Simulation summary

compound  case  method  result
α-ZrPt  (001)-oriented surface, 8.5-Å-thick slab  GGA-PBEsol  nearest-neighbor distance averaged over all atoms 2.685 Å; film thickness (nucleus to nucleus) 6.259 Å; shortest interatomic contact 2.680 Å
Ca1 Li2  (10$\bar{1}$0) slab, t ≈ 11 Å, outermost Ca atoms replaced with Y  GGA-PBEsol  nearest-neighbor distance averaged over all atoms 3.125 Å; geometric thickness (center to center of the outermost atoms) 8.739 Å; substituent–host nearest-neighbor distance in the film 3.230 Å